Simulation summary

ordered In0.4Ga0.6P (Imm2) | PET-OMAD-S (machine-learned potential) | lowest optical phonon at the zone centre (negative if imaginary): 56.94 cm⁻¹
CoNiGeSi (Pmc21) | SevenNet-l3i5 (machine-learned potential) (remark: doubtful: it relaxed to a cell whose proportions differ from the given one's by over 8%) | lowest optical phonon at the zone centre (negative if imaginary): 126.6 cm⁻¹
ordered AlP0.4As0.6 (I-4m2) | PET-OMat-S (machine-learned potential) | lowest optical phonon at the zone centre (negative if imaginary): 75.63 cm⁻¹
MgCdZnTe3 (P3m1) | MACE-MPA-0 (machine-learned potential) | lowest optical phonon at the zone centre (negative if imaginary): 30.62 cm⁻¹
W2MoS5Te (Cm) | PET-OMAD-S+D3(BJ) (machine-learned potential) | lowest optical phonon at the zone centre (negative if imaginary): 102.0 cm⁻¹
ordered InP0.6As0.4 (Cm) | PET-MAD-S 1.6 (machine-learned potential) | lowest optical phonon at the zone centre (negative if imaginary): 52.46 cm⁻¹
MgInAl2Si2 (Pmn21) | PET-MAD-S 1.6 (machine-learned potential) | lowest optical phonon at the zone centre (negative if imaginary): 71.36 cm⁻¹
AgInSe2 (P4/nmm) | GGA-PBEsol | lowest optical phonon at the zone centre (negative if imaginary): 27.22 cm⁻¹